Calculated properties

Sc₂NiAg [Fm-3m, cubic]
functional: PET-OMat-S (machine-learned potential)
cell volume per atom: 18.1 Å3/atom